{"compound": "hexagonal VGaGe2", "space_group": "P6_3mc, no. 186", "method": "DFT (PBE)", "lattice constant a [Å]": 3.992, "lattice constant c [Å]": 10.76, "density [g/cm³]": 5.946, "mean distance to the nearest neighbour [Å]": 2.541}
{"compound": "hexagonal AlNb3C2", "space_group": "P6_3/mmc, no. 194", "method": "DFT (PBEsol)", "energy of formation [eV/atom]": -0.65}
{"compound": "CdSMoO6", "system": "sheet", "method": "r2SCAN meta-GGA", "mean distance to the nearest neighbour [Å]": 1.743, "height between the outermost atoms [Å]": 7.719, "lattice constant a [Å]": 5.197, "mean distance from the S site to its 4 nearest neighbours [Å]": 1.807}
{"compound": "ZnLa2P2Te", "space_group": "P-6m2", "system": "+1.5% biaxial strain in the (0001) plane, other dimensions held", "method": "PET-MAD-S 1.6 (machine-learned potential)", "energy relative to the unstrained cell [meV/atom]": 4.457, "mean in-plane stress, positive in tension [GPa]": 1.391}